r2SCAN-D4//ωB97X-D3(BJ) predicts that the gas-phase dissociative electron attachment e⁻ + SnHEt3 → SnEt3 + H⁻ (remark: not checked against measurements) has a thermochemical threshold energy at 0 K of 2.39 eV.
CCSD(T)//ωB97X-D3(BJ) gives the gas-phase dissociative ionization e⁻ + SiH2Br → SiHBr + H⁺ + 2 e⁻ (remark: not checked against measurements) a thermochemical threshold energy at 0 K of 16.08 eV.
r2SCAN-D4//ωB97X-D3(BJ) gives the gas-phase dissociative electron attachment e⁻ + SiMe3(iPr) → SiMe3 + iPr⁻ (remark: not checked against measurements) a thermochemical threshold energy at 0 K of 3.64 eV.
CCSD(T)//ωB97X-D3(BJ) gives the gas-phase dissociative ionization e⁻ + Si(NC4H8) → Si⁺ + NC4H8 + 2 e⁻ (ligand: pyrrolidino) (remark: not checked against measurements) a thermochemical threshold energy at 0 K of 12.01 eV.
PBE0-D3(BJ)//ωB97X-D3(BJ) predicts that the gas-phase dissociative electron attachment e⁻ + ZrCpF3 → ZrF3 + Cp⁻ (remark: not checked against measurements) has a thermochemical threshold energy at 0 K of 2.36 eV.
ωB97M-V//ωB97X-D3(BJ) gives the polar dissociation of an isolated P(NH2)3 molecule to P(NH2)2⁺ and NH2⁻ by electron impact (remark: not checked against measurements) a thermochemical threshold energy at 0 K of 8.79 eV.
B2GP-PLYP-D3(BJ)//ωB97X-D3(BJ) predicts that the gas-phase dissociative electron attachment e⁻ + AlMe(NMe2) → Al(NMe2) + CH3⁻ (remark: not checked against measurements) has a thermochemical threshold energy at 0 K of 1.67 eV.
B2GP-PLYP-D3(BJ)//ωB97X-D3(BJ) gives the gas-phase dissociative electron attachment e⁻ + SiH(NHMe) → Si(NHMe)⁻ + H (remark: not checked against measurements; a ground state's spin is unsure) a thermochemical threshold energy at 0 K of 3.15 eV.